Computed values

[r2SCAN molecular dynamics] adsorbate-free buckled-dimer Si(100)-p(2×2) surface, one impact of a neutral 25 eV He atom, incident along the normal, on a line that passes 1.79 Å from Si at the top and 0.84 Å from Si 1.4 Å below the top, slab at 0 K, at the moment of the greatest force on the projectile (remark: one trajectory, not a mean): force F exerted on the projectile = 35.6 eV/Å, projectile–nearest Si distance = 0.98 Å, height of the topmost host atom minus that of the projectile = 6.20 Å, E_kin of the projectile = 2.97 eV
[r2SCAN molecular dynamics] bare Pt(111), one impact of a neutral 6.8 eV Xe atom, incident at 30° from the normal, on a line that passes 0.97 Å from Pt at the top and 1.60 Å from Pt at the top, slab at 0 K, at the moment of the greatest force on the projectile (remark: one trajectory, not a mean): force F exerted on the projectile = 15.8 eV/Å, projectile–nearest Pt distance = 2.09 Å, height of the topmost host atom minus that of the projectile = -1.95 Å, E_kin of the projectile = 2.38 eV
[r2SCAN molecular dynamics] fluorinated (1̄11) surface of monoclinic HfO₂ with 18.3 fluorine atoms per square nanometer, one impact of a neutral 25 eV H atom, incident along the normal, aimed at a point 0.1 Å from the highest Hf atom, on a line that passes 0.54 Å from F 1.8 Å above the top and 0.10 Å from Hf at the top, slab at 0 K, at the moment of the greatest force on the projectile (remark: one trajectory, not a mean): force F exerted on the projectile = 83.2 eV/Å, projectile–nearest O distance = 0.61 Å, height of the topmost host atom minus that of the projectile = -0.49 Å, E_kin of the projectile = 12.43 eV
[r2SCAN molecular dynamics] graphite(0001), one impact of a neutral 66 eV Ar atom, incident along the normal, on a line that passes 0.70 Å from C at the top and 0.72 Å from C at the top, slab at 0 K, at the moment of the greatest force on the projectile (remark: one trajectory, not a mean): force F exerted on the projectile = 46.4 eV/Å, projectile–nearest C distance = 1.34 Å, height of the topmost host atom minus that of the projectile = -0.87 Å, E_kin of the projectile = 31.87 eV
[r2SCAN molecular dynamics] amorphous SiO₂ slab bearing 1.4 free OH groups per square nanometer, one impact of a neutral 25 eV Ar atom, incident along the normal, on a line that passes 0.34 Å from O 0.6 Å below the top and 1.46 Å from Si 1.2 Å below the top, slab at 0 K, at the moment of the greatest force on the projectile (remark: one trajectory, not a mean; a learned potential made the glass): force F exerted on the projectile = 25.3 eV/Å, projectile–nearest O distance = 1.67 Å, height of the topmost host atom minus that of the projectile = -0.63 Å
[r2SCAN molecular dynamics] 1L-MoS₂, one impact of a neutral 15 eV Ar atom, incident along the normal, aimed at a point 0.1 Å from the middle of the widest gap between the top atoms, on a line that passes 1.73 Å from S at the top and 1.87 Å from S at the top, slab at 0 K, at the moment of the greatest force on the projectile (remark: one trajectory, not a mean): force F exerted on the projectile = 12.1 eV/Å, projectile–nearest S distance = 2.12 Å, height of the topmost host atom minus that of the projectile = -0.85 Å, E_kin of the projectile = 5.00 eV
[r2SCAN molecular dynamics] bare Cu(111), one impact of a neutral 5 eV F atom, incident along the normal, aimed at a point 0.1 Å from the highest Cu atom, on a line that passes 0.10 Å from Cu at the top and 1.36 Å from Cu 2.1 Å below the top, slab at 0 K, at the moment of the greatest force on the projectile (remark: one trajectory, not a mean): force F exerted on the projectile = 40.0 eV/Å, projectile–nearest Cu distance = 1.29 Å, height of the topmost host atom minus that of the projectile = -1.27 Å
[r2SCAN molecular dynamics] bare W(100) surface, one impact of a neutral 8 eV He atom, incident along the normal, on a line that passes 1.27 Å from W at the top and 1.01 Å from W 1.5 Å below the top, slab at 0 K, at the moment of the greatest force on the projectile (remark: one trajectory, not a mean): force F exerted on the projectile = 11.5 eV/Å, projectile–nearest W distance = 1.46 Å, height of the topmost host atom minus that of the projectile = -0.57 Å, E_kin of the projectile = 3.59 eV